Mn on Ga's site next to interstitial F in wurtzite GaN in P63mc (charge -1, spin 2, about Cs symmetry, nucleus: Ga with 4 N at 1.89 to 1.96 Å, 3.23 Å from the atom with the most spin, mean of 2 alike) was studied in DD-PBE0 on HSE06 geometries (remark: the isotropic part lacks core polarization), where its gallium-69 contact hyperfine constant equals 9.47 MHz and its dipolar hyperfine coupling T(⁶⁹Ga) (A∥ = A_iso + 2T) equals 0.75 MHz.